Computed values

Task: estimate the r²SCAN result for Tc₄Os₃Al in C2/m.
Answer: formation energy from the elements -0.17 eV per atom

Q: What does r2SCAN+U give for inverse spinel CoFe₂O₄ in Imma?
A: The modulus of rigidity is 72 GPa and the Young modulus is 192 GPa.